Simulation summary

## Si, rhodium interstitial, charge 0, spin 1/2, about C2v symmetry, nucleus: Si with 4 Si at 2.34 to 2.36 Å, 4.84 Å from the atom with the most spin, mean of 2 alike
r²SCAN on HSE06 geometries results
remark: sensitive to the k-mesh
atomic spin population (Voronoi partitioning): 0.000 electrons